We ran HSE06 ΔSCF on r2SCAN geometries on a defect pair of the O vacancy and Y-site Al (V_O–Al_Y) in cubic Y₂O₃ (charge -2, on the Y site with 6 O at 2.25 to 2.33 Å, atom: Y with 5 O at 2.24 to 2.44 Å, 2.2 Å from the defect) (remark: such values missed their lab check, which had only other elements) and found that its Y 3d core-level shift relative to the same site in the perfect crystal is -1.48 eV and its Y 3d XPS chemical shift vs. the mean of all yttrium sites in the defect-free crystal is -1.50 eV.